VTe4 [P4/mcc] / HSE / computed bandgap energy 0.2 eV
Hg4InRb8Sn2Te16V [P-42m, tetragonal] / r2SCAN+rVV10 / atomic volume 35 Å^3/atom
Cu2PbS4Si [P3121, trigonal] / HSE / formation energy -0.6 eV per atom
KSc17Se25 [P1, triclinic] / r²SCAN / formation energy -1.9 eV per atom
rutile NbO2 [P42/mnm, tetragonal] / r²SCAN / surface energy for the energetically favored orientation and termination 1.18 J/m2 / WF of the most easily formed facet in its most stable termination 4.91 eV
Ni3P [Pnma] / r2SCAN+rVV10 / rigidity modulus 72 GPa / modulus of elasticity 194 GPa
CuO3Si [P4/mbm, tetragonal], (110) slab / r2SCAN+U+rVV10 / E_surf 0.2 J/m2
CMo5Si3 [P63/mcm, hexagonal], face: (0 0 1) / r2SCAN, with faces that a learned potential relaxed and DFT didn't / E_form of a 5 nm particle from MLFF-relaxed slabs not re-relaxed in DFT -0.038 eV per atom
Se19W10 [Imm2, orthorhombic] / r2SCAN+rVV10 / computed bandgap energy 1.0 eV
La2CoScO6 [P21/c], (112) surface, no spin / r²SCAN / E_surf 1.3 J/m2
AgTaS3 [Cmcm] / r2SCAN+rVV10 / rigidity modulus 40 GPa / modulus of elasticity 106 GPa
F3Nb2O2 [C2/c, monoclinic] / r2SCAN+rVV10 (remark: the magnetic order is undecided) / total magnetic moment per atom 0.0 μ_B/atom